Calculated properties

Task: estimate the r2SCAN result for beta-PaH3 [Pm-3n].
Answer: interband ε2 at 0.5 eV 49, interband ε2 at 0.75 eV 27, interband ε2 at 1 eV 22, interband ε2 at 1.25 eV 14, interband ε2 at 1.5 eV 11 and interband ε2 at 2 eV 7.3

Task: estimate the r2SCAN result for tetragonal Sc2IrGe2 [P4/mbm].
Answer: interband ε2 at 0.5 eV 30, interband ε2 at 0.75 eV 22, interband ε2 at 1 eV 15, interband ε2 at 1.25 eV 14, interband ε2 at 1.5 eV 11 and interband ε2 at 2 eV 14

Task: estimate the HSE06 result for rhombohedral RbNa2SbBr6 [R3].
Answer: calculated band gap Eg 3.97 eV

Task: estimate the r2SCAN result for NH4HS2O7 [P21/c].
Answer: r²SCAN bandgap excluding SOC 6.33 eV

Q: What does HSE06 give for trigonal Hg3GeS2F6 [P-3m1]?
A: The calculated Eg (direct) is 4.56 eV, the calculated band gap including spin-orbit coupling is 4.24 eV and the calculated minimum vertical band gap in the presence of SOC is 4.58 eV.

Task: estimate the r2SCAN result for Hf3Co2RhGa3 [P-62m].
Answer: K0 159 GPa

Task: estimate the r²SCAN+SOC result for Sr2MgSe3 [Pnma].
Answer: valence-band spin-splitting energy 0.00 meV, valence-band spin-splitting constant 0.00 eV Å, conduction-band spin splitting Δc 0.00 meV and k-linear conduction-band spin-splitting coefficient 0.00 eV Å

Q: What does r²SCAN+rVV10 give for orthorhombic CsLaMgSe3 [Cmcm]?
A: The electron DOS mass mde is 0.85 m_0, the effective density of states at the conduction band edge at 300 K is 2e+19 per cm³, the energy separation to the next conduction band is 0.21 eV, the effective hole mass is 2.4 m_0, the density of states effective mass of holes is 8.7 m_0 and the 300 K effective density of valence-band states NV is 6.4e+20 per cm³.

Q: What does r2SCAN give for DyPd2Si [Pnma]?
A: The 5d-projected electron count per Dy site in the occupied bands is 2.0, the mean energy of the filled dysprosium 5d states measured from the Fermi level is -2.95 eV, the 4d-projected electron count per Pd site in the occupied bands is 9.3, the mean energy of the filled palladium 4d states measured from the Fermi level is -3.77 eV, the 3p-projected electron count per Si site in the occupied bands is 3.0 and the mean energy of the filled silicon 3p states measured from the Fermi level is -3.63 eV.

Q: What does r2SCAN give for trigonal RbMnTc2O8 [P-3]?
A: The ρλ figure of merit along the worst transport axis is 136 ×10⁻¹⁶ Ω m² and the charge-current spin polarization Pj is -100 %.

Task: estimate the r2SCAN result for YPd2Zn [P63/mmc].
Answer: K0 112 GPa

Task: estimate the r²SCAN+rVV10 shifted to the HSE06 gap result for triclinic C24H28N2O6 [P-1].
Answer: photon energy at which the direct absorption coefficient reaches 1 μm⁻¹ 3.61 eV, calculated optical absorption onset relative to Eg 0.05 eV, photon energy at which the direct absorption coefficient reaches 10 μm⁻¹ 4.52 eV, direct optical absorption coefficient α at λ = 589 nm 0.00 per μm and theoretical maximum power conversion efficiency of a 0.5 μm thick solar cell from direct absorption 0.5 %

Q: What does r2SCAN give for Sc4NiAl [F-43m]?
A: The net magnetization is 0.070 T and the DOS spin polarization at EF is 6 %.

Task: estimate the r2SCAN result for NaCl-type TbSe.
Answer: shear elastic modulus 35.3 GPa, Young's modulus of elasticity 93.5 GPa, ν 0.32, mass density 8.25 g/cm^3, K 87.9 GPa and universal anisotropy index A^U 5.6

Q: What does r2SCAN give for Ni3Al2 [Fdd2]?
A: The 3d-projected electron count per Ni site in the occupied bands is 8.9, the mean energy of the filled nickel 3d states measured from the Fermi level is -1.94 eV, the 3p-projected electron count per Al site in the occupied bands is 2.4 and the mean energy of the filled aluminum 3p states measured from the Fermi level is -4.22 eV.

Q: What does r²SCAN+rVV10 give for monoclinic C4H6S4 [P2_1/c]?
A: The energy spacing of the two uppermost valence bands is 0.00 eV.

Q: What does r2SCAN give for trigonal Cs3GdV2O8 [P-3m1]?
A: The ab-plane effective electron mass is 1.1 m_0 and the me* along c is 2.6 m_0.

Task: estimate the r2SCAN result for orthorhombic WRuIr2 [Cmcm].
Answer: L* value 82, a* coordinate in CIELAB color space -2, b* -2 and colour coordinate C* (CIELAB) 2

Task: estimate the r²SCAN+rVV10 result for C5H4O2S3 [P21/c].
Answer: electron DOS mass mde 6.2 m_0, effective density of states at the conduction band edge at 300 K 3.9e+20 per cm³, energy separation to the next conduction band 0.00 eV, effective hole mass 7.7 m_0, density of states effective mass of holes 8.9 m_0 and 300 K effective density of valence-band states NV 6.7e+20 per cm³

Q: What does r2SCAN give for tetragonal Zr3TcZn2 [P4/mmm]?
A: The dip position in the reflection spectrum is 430 nm and the R at the reflectance dip is 50 %.

Q: What does r2SCAN give for trigonal Ba3Sc2NbO9 [P-3m1]?
A: The electric field gradient Vzz at Sc is -0.25 ×10²¹ V/m², the quadrupole asymmetry parameter for scandium is 0.00, the Sc quadrupolar coupling constant CQ (absolute value) is 1.33 MHz, the Sc NQR frequency ν_NQR (highest line) is 0.286 MHz, the electric field gradient Vzz at Nb is 0.16 ×10²¹ V/m² and the quadrupole asymmetry parameter for niobium is 0.00.

Task: estimate the r2SCAN result for Fe3Pt4Cu2 [C2/m].
Answer: ΔHf -0.27 eV/atom

Q: What does r2SCAN give for γ-CsAlF4?
A: The distance between the nearest aluminum and fluorine atoms is 1.75 Å and the distance between the nearest cesium and fluorine atoms is 2.93 Å.

Q: What does r²SCAN+rVV10 give for triclinic C9H4Cl3IO [P-1]?
A: The electron mass 8° off the [111] direction is 1.7 m_0, the effective mass of electrons at an angle of 5° to the crystallographic a axis is 3.6 m_0 and the electron mass 15° off the [01−1] direction is 24 m_0.

Task: estimate the r²SCAN+rVV10 result for monoclinic CsMgSbTe3 [P2_1/m].
Answer: ΔHf -0.78 eV/atom

Q: What does r2SCAN give for monoclinic Ta2Nb3W2 [C2/m]?
A: The density of states at the Fermi level with spin-orbit coupling is 1.00 per eV per atom and the cohesive energy with SOC is 7.07 eV/atom.

Task: estimate the r2SCAN result for RhRuF6 [R-3].
Answer: pressure derivative of the band gap -4.3 meV/GPa, calculated V(dE_g/dV) 0.25 eV, calculated dE_g^dir/d ln V 0.19 eV, d(log moment)/d(log volume) 0.35 and K 58.9 GPa

Q: What does r²SCAN+rVV10 shifted to the HSE06 gap give for triclinic TaP4S4Cl5 [P-1]?
A: The calculated optical absorption onset relative to Eg is 0.12 eV, the photon energy at which the direct absorption coefficient reaches 10 μm⁻¹ is 3.75 eV, the direct optical absorption coefficient α at λ = 589 nm is 0.00 per μm and the theoretical maximum power conversion efficiency of a 0.5 μm thick solar cell from direct absorption is 9.0 %.

Task: estimate the r2SCAN result for tetragonal Ir4Pt [I4/m].
Answer: L* value 89, a* coordinate in CIELAB color space 0.00, b* 0.00 and colour coordinate C* (CIELAB) 0.00

Q: What does r²SCAN+rVV10 give for monoclinic Ba2GaGeAs [P2_1/m]?
A: The 5p-projected electron count per Ba site in the occupied bands is 6.0, the mean energy of the filled barium 5p states measured from the Fermi level is -13.68 eV, the 4s-projected electron count per Ga site in the occupied bands is 1.2, the mean energy of the filled gallium 4s states measured from the Fermi level is -6.74 eV, the 4p-projected electron count per Ga site in the occupied bands is 2.2 and the 4s-projected electron count per Ge site in the occupied bands is 1.5.

Task: estimate the r2SCAN result for Y5Te [P4/mmm].
Answer: interband ε2 at 0.5 eV 45, interband ε2 at 0.75 eV 40, interband ε2 at 1 eV 35, interband ε2 at 1.25 eV 23, interband ε2 at 1.5 eV 20 and interband ε2 at 2 eV 14

Task: estimate the r²SCAN+U result for Mn4O7F [P21].
Answer: net magnetization 1.08 Bohr magnetons per atom